* W2SSe3 [C2/m], +1.5% shear strain between [010] and [100]: GFN1-xTB (tight binding) calculated band-gap energy 1.37 eV
* AuGaS2 [P-6m2], on the lattice of TlGaS2: HSE06 hybrid DFT calculated band-gap energy 0.00 eV
* ordered Sn$_{0.75}$Ge$_{0.25}$O$_{2}$ [Cmmm, No. 65], -1% uniaxial strain along [010]: HSE06@PBE calculated band-gap energy 2.74 eV
* C$_{5}$Si$_{3}$Ti$_{2}$ [P3m1, No. 156], +2.4% uniaxial strain along [1-100]: GW (G0W0 from PBE) calculated band-gap energy 1.42 eV